Calculated properties

Compound & Symmetry & System & experimental value & Functional & Result \\
\hline
triclinic ordered Ga1.75Al0.25O3 & P-1, No. 2 & - & - & HSE06 & density 5.67 g/cm³; energy above competing phases 2 meV/atom \\
monoclinic Bi4InSe5S2 & C2/m, No. 12 & - & - & r²SCAN+rVV10 & density 7.20 g/cm³; energy above competing phases 71 meV/atom; cohesive energy 3.14 eV/atom; states at Fermi level 0.51 per eV per atom \\
Ag4SiSe4 & I-4 & - & - & r²SCAN & density 6.37 g/cm³; energy above competing phases 18 meV/atom; cohesive energy 3.19 eV/atom \\
La10Bi3Te3 & P-62m & - & - & r²SCAN+rVV10 & density 7.55 g/cm³; energy above competing phases 36 meV/atom; cohesive energy 4.77 eV/atom; states at Fermi level 0.69 per eV per atom \\
cubic Mn3GaC & Pm-3m, No. 221 & - & - & r²SCAN & density 6.48 g/cm³; energy above competing phases -9 meV/atom; cohesive energy 4.18 eV/atom; states at Fermi level 0.46 per eV per atom \\
hexagonal ZrCoSn & P-62m, No. 189 & - & - & r²SCAN & density 8.43 g/cm³; energy above competing phases 22 meV/atom; cohesive energy 4.97 eV/atom; states at Fermi level 0.22 per eV per atom \\
orthorhombic LiLa2S3 & Pnma, No. 62 & - & - & r²SCAN & density 4.76 g/cm³; energy above competing phases 8 meV/atom; cohesive energy 5.29 eV/atom; states at Fermi level 0.25 per eV per atom \\
monazite-type praseodymium orthovanadate & - & - & PrVO4 (I41/amd): density = 4820 kg/m³ & r²SCAN+rVV10 & density 5.26 g/cm³; energy above competing phases 9 meV/atom \\
monoclinic Fe2Pt3Al & C2/m, No. 12 & - & - & r²SCAN & density 14.28 g/cm³; energy above competing phases 7 meV/atom; cohesive energy 5.58 eV/atom; states at Fermi level 0.37 per eV per atom \\
cubic Y2Zr2O7 (yttrium zirconate) & Fd-3m, No. 227 & - & - & r²SCAN & density 5.43 g/cm³; energy above competing phases 54 meV/atom; cohesive energy 7.36 eV/atom \\
orthorhombic Y6CoBi2 & Imm2, No. 44 & - & - & r²SCAN & density 6.61 g/cm³; energy above competing phases 14 meV/atom; cohesive energy 4.33 eV/atom; states at Fermi level 0.45 per eV per atom \\
tetragonal VZnAl2 & P4/mmm, No. 123 & NM calculation & - & r²SCAN & density 5.03 g/cm³; cohesive energy 3.54 eV/atom; states at Fermi level 0.529 per eV per atom \\